Task: estimate the DFT-PBE result for Pb$_2$ZrNbO$_6$ in R3m.
Answer: N(E) within ~0.2 eV of E$_F$ 0.379 states/eV per atom

Task: estimate the MACE-MPA-0 (machine-learned potential) result for Zr$_2$WVO$_8$ in Cmmm (-1% biaxial strain in the (001) plane).
Answer: average in-plane normal stress (+ tensile, − compressive) -2.372 GPa

Q: What does DFT-PBEsol give for titanium nitride fluoride in F$\bar{4}$3m (on the lattice of HfNF)?
A: The calculated bandgap energy is 1.4 eV.

Q: What does optB88-vdW give for InGa$_3$B$_2$Sb$_6$ in P3m1?
A: The cell volume per atom is 27 A^3/atom.